Calculated properties

| crystal | symmetry | method | static dielectric constant κ | measured |
|---|---|---|---|---|
| triclinic Zr₇TiNb₈O₂₄N₈ | P1 | HSE | 33.0 | - |
| rhombohedral MgZn₂Ti₂Nb₂O₁₂ | R3̄ | HSE | 29.0 | - |
| tetragonal RuTa₂O₆ | P4₂/mnm | r²SCAN | 46.3 | - |
| monoclinic GeSiAs₂ | Cm | r²SCAN | 5.8 | - |
| tetragonal CsTl₄Al₅Ge₅O₂₀ | P4̄ | HSE | 11.3 | - |
| θ-aluminum oxide | C2/m | r²SCAN | 8.3 | Al2O3 (R-3c): static permittivity 9 (substrate ceramic, at 1 MHz) |
| Fe2TiO5 | C2/c | r2SCAN+U, with HSE06's ε∞ | 47.6 | - |
| monoclinic ZnAl₃GeN₅ | P2₁ | r²SCAN | 8.8 | - |